Calculations on AlFeMg30O32 (P4/mmm) with r2SCAN+U shifted to the HSE06 gap yield a static refractive index n(0) of 1.74, an ε_inf of 3.01, a refractive index at a wavelength of 589 nm of 1.76, a birefringence Δn at long wavelengths of 0.003, a birefringence at 589 nm of 0.004 and an optical absorption edge at 1 μm⁻¹ (direct transitions only) of 4.85 eV.
Calculations on NaZn2GaSe4 (I-42m) with r2SCAN+rVV10 shifted to the HSE06 gap yield a static refractive index n(0) of 2.38, an ε_inf of 5.66, a refractive index at a wavelength of 589 nm of 2.55, a birefringence Δn at long wavelengths of 0.011, a birefringence at 589 nm of 0.005 and an optical absorption edge at 1 μm⁻¹ (direct transitions only) of 2.54 eV.
With r2SCAN shifted to the HSE06 gap, we obtain for ScPtF6 (P-1) a static refractive index n(0) of 1.66, an ε_inf of 2.74, a refractive index at a wavelength of 589 nm of 1.69, a birefringence Δn at long wavelengths of 0.083, a birefringence at 589 nm of 0.114 and a reciprocal dispersive power of 22.
Calculations on WCuO4 (P-1) with r2SCAN shifted to the HSE06 gap yield a static refractive index n(0) of 2.01, an ε_inf of 4.03, a refractive index at a wavelength of 589 nm of 2.06, a birefringence Δn at long wavelengths of 0.152, a birefringence at 589 nm of 0.178 and a reciprocal dispersive power of 24.